DFT results

According to r²SCAN, BeTaB [P6₃/mmc] has a net magnetization of 0.00 μB/atom.

According to r²SCAN+rVV10, In₃Rh₃Mg [R-3m] has a net magnetization of 0.07 μB/atom.